Simulation summary

Task: estimate the r2SCAN meta-GGA result for MgSc2S3 (P-3m1).
Answer: ρ(300 K) for 8 nm × 8 nm wire (r2SCAN, SOC-corrected where applicable) 65.1 μΩ·cm, Drude relaxation time at room temperature (r2SCAN, with any spin-orbit correction) 6.7 fs, r2SCAN Ziman electron-phonon resistivity at 77 K, SOC-corrected where applicable 10.20 μΩ·cm, Drude plasma energy at the r2SCAN level, with any correction for the spin-orbit interaction 3.23 eV, phonon-limited TCR at room temperature 0.368 % per K and maximum-to-minimum directional resistivity ratio from r2SCAN with any spin-orbit coupling correction 11.93

Task: estimate the r2SCAN+rVV10 result for La3Sb2O (111) (Pnma, orthorhombic).
Answer: E_vac − EF 2.78 eV

Task: estimate the r2SCAN meta-GGA result for chalcopyrite CuGaTe2.
Answer: clamped-ion permittivity ε∞ computed with the r2SCAN functional 11.71
When it is measured, the electronic permittivity is 8 (298 K, from refractive index squared).

Task: estimate the G₀W₀@r2SCAN, with spin-orbit coupling where it matters, at 300 K result for galena (PbS) (Fm-3m).
Answer: m*_DOS (electrons, G0W0) 0.26 m₀

Task: estimate the r2SCAN+D4 result for Hg3Cl2 (Fdd2).
Answer: cell volume per atom 29.0 Å^3/atom

Task: estimate the r2SCAN+rVV10 result for TlAlF4 (001) (P4/mmm, tetragonal) (remark: may be polar).
Answer: surface energy per unit area 2.13 J/m^2

Q: What does r2SCANh give for ordered PbHf0.75Ti0.25O3 (Pm, monoclinic)?
A: The ΔHf is -2.71 eV atom⁻¹.

Task: estimate the r2SCAN+rVV10 result for Sb4O5Cl2 (P21/c, monoclinic).
Answer: ΔHf -1.41 eV atom⁻¹
Experimentally, it has a formation enthalpy of -1.368 eV/atom (298 K).

Q: What does r2SCAN+U give for BeRh2O4 (121) (Pnma, orthorhombic)?
A: The surface energy per unit area is 2.07 J/m^2.

Task: estimate the r2SCAN+rVV10 result for Hg2ZnS3 (130) (Imm2, orthorhombic).
Answer: surface energy per unit area 0.47 J/m^2

Q: What does HSE06+D3 give for 15R-ZnS (R3m)?
A: The net spin moment is 0.00 Bohr magnetons per atom.

Task: estimate the r2SCAN+rVV10 result for LaCu2In2 (010) (C2/m, monoclinic).
Answer: E_vac − EF 3.87 eV